formula, space group, case, theory, result
cubic ScNbW4, "F-43m, No. 216", -, DFT-r2SCAN, electronic DOS in a window of about ±0.2 eV centered on the Fermi energy 0.355 states/eV per atom; direction-averaged Drude plasma frequency 4.508 eV; orientation-averaged ρλ product 16.77 10⁻¹⁶ Ω m²
WSi3C4, Amm2, -4.5% biaxial strain in the (001) plane, DFT-HSE06, electronic DOS in a window of about ±0.2 eV centered on the Fermi energy 0.111 states/eV per atom; elastic strain energy 58.11 meV per atom; mean biaxial stress (tension positive) -19.66 GPa